r²SCAN+U gives K<sub>2</sub>FeIrO<sub>6</sub> (Fm-3m) an imaginary part of the dielectric constant due to interband transitions at 0.5 eV of 2.2, an imaginary part of the dielectric constant due to interband transitions at 0.75 eV of 20, an imaginary part of the dielectric constant due to interband transitions at 1 eV of 10, an imaginary part of the dielectric constant due to interband transitions at 1.25 eV of 3.6, an imaginary part of the dielectric constant due to interband transitions at 1.5 eV of 7.1 and an imaginary part of the dielectric constant due to interband transitions at 2 eV of 6.7. r²SCAN+rVV10 predicts that Sr<sub>2</sub>RhSb<sub>2</sub> (C2/m) has an imaginary part of the dielectric constant due to interband transitions at 0.5 eV of 33, an imaginary part of the dielectric constant due to interband transitions at 0.75 eV of 24, an imaginary part of the dielectric constant due to interband transitions at 1 eV of 18, an imaginary part of the dielectric constant due to interband transitions at 1.25 eV of 11, an imaginary part of the dielectric constant due to interband transitions at 1.5 eV of 9.4 and an imaginary part of the dielectric constant due to interband transitions at 2 eV of 9.1. r2SCAN meta-GGA gives Zr<sub>3</sub>NiIrCuAl<sub>3</sub> (P-6) an imaginary part of the dielectric constant due to interband transitions at 0.5 eV of 21, an imaginary part of the dielectric constant due to interband transitions at 0.75 eV of 34, an imaginary part of the dielectric constant due to interband transitions at 1 eV of 40, an imaginary part of the dielectric constant due to interband transitions at 1.25 eV of 36, an imaginary part of the dielectric constant due to interband transitions at 1.5 eV of 35 and an imaginary part of the dielectric constant due to interband transitions at 2 eV of 26. r2SCAN meta-GGA gives K2Hg7 (P-3m1) an imaginary part of the dielectric constant due to interband transitions at 3 eV of 15 and an imaginary part of the dielectric constant due to interband transitions at 5 eV of 2.2. r2SCAN meta-GGA predicts that Sr<sub>2</sub>RhAuAl<sub>4</sub> (Amm2) has an imaginary part of the dielectric constant due to interband transitions at 3 eV of 10 and an imaginary part of the dielectric constant due to interband transitions at 5 eV of 4.7. r2SCAN meta-GGA predicts that Pt<sub>2</sub>Ga<sub>3</sub> (P-3m1) has an imaginary part of the dielectric constant due to interband transitions at 0.5 eV of 42, an imaginary part of the dielectric constant due to interband transitions at 0.75 eV of 25, an imaginary part of the dielectric constant due to interband transitions at 1 eV of 12, an imaginary part of the dielectric constant due to interband transitions at 1.25 eV of 13, an imaginary part of the dielectric constant due to interband transitions at 1.5 eV of 14 and an imaginary part of the dielectric constant due to interband transitions at 2 eV of 18. r2SCAN meta-GGA gives MgRh<sub>2</sub>Al<sub>2</sub> (P4/mbm) an imaginary part of the dielectric constant due to interband transitions at 3 eV of 6.3 and an imaginary part of the dielectric constant due to interband transitions at 5 eV of 8.7. r2SCAN meta-GGA gives Y2Mg3 (P4/mmm) an imaginary part of the dielectric constant due to interband transitions at 3 eV of 8.9 and an imaginary part of the dielectric constant due to interband transitions at 5 eV of 3.9. r2SCAN meta-GGA gives Y<sub>2</sub>Co<sub>2</sub>Zn (Immm) an imaginary part of the dielectric constant due to interband transitions at 3 eV of 14 and an imaginary part of the dielectric constant due to interband transitions at 5 eV of 5.6. r2SCAN meta-GGA predicts that Mg<sub>13</sub>Ga<sub>16</sub> (I-43m) has an imaginary part of the dielectric constant due to interband transitions at 0.5 eV of 178, an imaginary part of the dielectric constant due to interband transitions at 0.75 eV of 136, an imaginary part of the dielectric constant due to interband transitions at 1 eV of 101, an imaginary part of the dielectric constant due to interband transitions at 1.25 eV of 88, an imaginary part of the dielectric constant due to interband transitions at 1.5 eV of 66 and an imaginary part of the dielectric constant due to interband transitions at 2 eV of 34. r2SCAN meta-GGA predicts that La<sub>2</sub>Mg<sub>6</sub>In<sub>3</sub> (P-62m) has an imaginary part of the dielectric constant due to interband transitions at 0.5 eV of 73, an imaginary part of the dielectric constant due to interband transitions at 0.75 eV of 41, an imaginary part of the dielectric constant due to interband transitions at 1 eV of 36, an imaginary part of the dielectric constant due to interband transitions at 1.25 eV of 26, an imaginary part of the dielectric constant due to interband transitions at 1.5 eV of 28 and an imaginary part of the dielectric constant due to interband transitions at 2 eV of 19. r2SCAN meta-GGA predicts that Ca<sub>8</sub>Au<sub>2</sub>In (C2/m) has an imaginary part of the dielectric constant due to interband transitions at 0.5 eV of 73, an imaginary part of the dielectric constant due to interband transitions at 0.75 eV of 54, an imaginary part of the dielectric constant due to interband transitions at 1 eV of 36, an imaginary part of the dielectric constant due to interband transitions at 1.25 eV of 26, an imaginary part of the dielectric constant due to interband transitions at 1.5 eV of 17 and an imaginary part of the dielectric constant due to interband transitions at 2 eV of 9.5. r2SCAN meta-GGA gives Zr6Os7Ga16 (Fm-3m) an imaginary part of the dielectric constant due to interband transitions at 0.5 eV of 106, an imaginary part of the dielectric constant due to interband transitions at 0.75 eV of 81, an imaginary part of the dielectric constant due to interband transitions at 1 eV of 41, an imaginary part of the dielectric constant due to interband transitions at 1.25 eV of 31, an imaginary part of the dielectric constant due to interband transitions at 1.5 eV of 28 and an imaginary part of the dielectric constant due to interband transitions at 2 eV of 19. r2SCAN meta-GGA gives YPd<sub>2</sub>Au<sub>6</sub> (C2/m) an imaginary part of the dielectric constant due to interband transitions at 0.5 eV of 65, an imaginary part of the dielectric constant due to interband transitions at 0.75 eV of 42, an imaginary part of the dielectric constant due to interband transitions at 1 eV of 35, an imaginary part of the dielectric constant due to interband transitions at 1.25 eV of 26, an imaginary part of the dielectric constant due to interband transitions at 1.5 eV of 20 and an imaginary part of the dielectric constant due to interband transitions at 2 eV of 15. r2SCAN meta-GGA predicts that TaRu (P4/mmm) has an imaginary part of the dielectric constant due to interband transitions at 3 eV of 26 and an imaginary part of the dielectric constant due to interband transitions at 5 eV of 16. r2SCAN meta-GGA gives Hf<sub>2</sub>TiNi<sub>2</sub> (P4/mbm) an imaginary part of the dielectric constant due to interband transitions at 0.5 eV of 85, an imaginary part of the dielectric constant due to interband transitions at 0.75 eV of 69, an imaginary part of the dielectric constant due to interband transitions at 1 eV of 59, an imaginary part of the dielectric constant due to interband transitions at 1.25 eV of 45, an imaginary part of the dielectric constant due to interband transitions at 1.5 eV of 27 and an imaginary part of the dielectric constant due to interband transitions at 2 eV of 17. r2SCAN meta-GGA predicts that Sc<sub>3</sub>SnO (P4/mbm) has an imaginary part of the dielectric constant due to interband transitions at 3 eV of 12 and an imaginary part of the dielectric constant due to interband transitions at 5 eV of 8.4. r2SCAN meta-GGA gives Zr2CuP (Amm2) an imaginary part of the dielectric constant due to interband transitions at 3 eV of 14 and an imaginary part of the dielectric constant due to interband transitions at 5 eV of 9.3. r2SCAN meta-GGA gives Ca<sub>2</sub>Ru<sub>2</sub>Si<sub>2</sub>B (C2/m) an imaginary part of the dielectric constant due to interband transitions at 0.5 eV of 29, an imaginary part of the dielectric constant due to interband transitions at 0.75 eV of 19, an imaginary part of the dielectric constant due to interband transitions at 1 eV of 16, an imaginary part of the dielectric constant due to interband transitions at 1.25 eV of 20, an imaginary part of the dielectric constant due to interband transitions at 1.5 eV of 17 and an imaginary part of the dielectric constant due to interband transitions at 2 eV of 13. r2SCAN meta-GGA predicts that ScCuAu4Zn2 (R-3m) has an imaginary part of the dielectric constant due to interband transitions at 3 eV of 12 and an imaginary part of the dielectric constant due to interband transitions at 5 eV of 6.2. r2SCAN meta-GGA gives DyFe₂Ge₂ (dysprosium iron germanide) (#139) an imaginary part of the dielectric constant due to interband transitions at 3 eV of 10 and an imaginary part of the dielectric constant due to interband transitions at 5 eV of 9.5. r2SCAN meta-GGA predicts that ordered Hf<sub>0.5</sub>Zr<sub>1.5</sub>CSb (P3m1) has an imaginary part of the dielectric constant due to interband transitions at 0.5 eV of 36, an imaginary part of the dielectric constant due to interband transitions at 0.75 eV of 35, an imaginary part of the dielectric constant due to interband transitions at 1 eV of 27, an imaginary part of the dielectric constant due to interband transitions at 1.25 eV of 24, an imaginary part of the dielectric constant due to interband transitions at 1.5 eV of 24 and an imaginary part of the dielectric constant due to interband transitions at 2 eV of 17. r²SCAN+rVV10 gives La<sub>8</sub>Ir<sub>3</sub>PTe<sub>4</sub> (R-3m) an imaginary part of the dielectric constant due to interband transitions at 3 eV of 15 and an imaginary part of the dielectric constant due to interband transitions at 5 eV of 9.7. r2SCAN meta-GGA gives YScPd2 (P4/mmm) an imaginary part of the dielectric constant due to interband transitions at 0.5 eV of 11, an imaginary part of the dielectric constant due to interband transitions at 0.75 eV of 6.0, an imaginary part of the dielectric constant due to interband transitions at 1 eV of 10, an imaginary part of the dielectric constant due to interband transitions at 1.25 eV of 13, an imaginary part of the dielectric constant due to interband transitions at 1.5 eV of 11 and an imaginary part of the dielectric constant due to interband transitions at 2 eV of 6.3. r²SCAN+rVV10 gives La<sub>4</sub>GeS<sub>3</sub> (R-3m) an imaginary part of the dielectric constant due to interband transitions at 3 eV of 5.4 and an imaginary part of the dielectric constant due to interband transitions at 5 eV of 5.1. r2SCAN meta-GGA gives La<sub>3</sub>Pd<sub>13</sub>B<sub>2</sub> (P6/mmm) an imaginary part of the dielectric constant due to interband transitions at 3 eV of 12 and an imaginary part of the dielectric constant due to interband transitions at 5 eV of 7.4. r2SCAN meta-GGA gives Nb5WMn4 (P4/mmm) an imaginary part of the dielectric constant due to interband transitions at 0.5 eV of 27, an imaginary part of the dielectric constant due to interband transitions at 0.75 eV of 26, an imaginary part of the dielectric constant due to interband transitions at 1 eV of 33, an imaginary part of the dielectric constant due to interband transitions at 1.25 eV of 35, an imaginary part of the dielectric constant due to interband transitions at 1.5 eV of 44 and an imaginary part of the dielectric constant due to interband transitions at 2 eV of 39. r2SCAN meta-GGA gives SrCu2Ga (Pmmn) an imaginary part of the dielectric constant due to interband transitions at 3 eV of 4.3 and an imaginary part of the dielectric constant due to interband transitions at 5 eV of 5.5. r²SCAN+rVV10 gives ordered In<sub>0.5</sub>Al<sub>0.5</sub>Se (I4/mcm) an imaginary part of the dielectric constant due to interband transitions at 0.5 eV of 14, an imaginary part of the dielectric constant due to interband transitions at 0.75 eV of 8.2, an imaginary part of the dielectric constant due to interband transitions at 1 eV of 5.1, an imaginary part of the dielectric constant due to interband transitions at 1.25 eV of 3.8, an imaginary part of the dielectric constant due to interband transitions at 1.5 eV of 3.1 and an imaginary part of the dielectric constant due to interband transitions at 2 eV of 2.7. r2SCAN meta-GGA gives TiV<sub>4</sub>W<sub>5</sub> (P4/mmm) an imaginary part of the dielectric constant due to interband transitions at 3 eV of 20 and an imaginary part of the dielectric constant due to interband transitions at 5 eV of 22. r2SCAN meta-GGA gives UCoGa (P-62m) an imaginary part of the dielectric constant due to interband transitions at 0.5 eV of 52, an imaginary part of the dielectric constant due to interband transitions at 0.75 eV of 40, an imaginary part of the dielectric constant due to interband transitions at 1 eV of 36, an imaginary part of the dielectric constant due to interband transitions at 1.25 eV of 41, an imaginary part of the dielectric constant due to interband transitions at 1.5 eV of 37 and an imaginary part of the dielectric constant due to interband transitions at 2 eV of 29. r2SCAN meta-GGA predicts that CaAgAl<sub>4</sub> (Cmcm) has an imaginary part of the dielectric constant due to interband transitions at 0.5 eV of 80, an imaginary part of the dielectric constant due to interband transitions at 0.75 eV of 62, an imaginary part of the dielectric constant due to interband transitions at 1 eV of 43, an imaginary part of the dielectric constant due to interband transitions at 1.25 eV of 35, an imaginary part of the dielectric constant due to interband transitions at 1.5 eV of 35 and an imaginary part of the dielectric constant due to interband transitions at 2 eV of 34.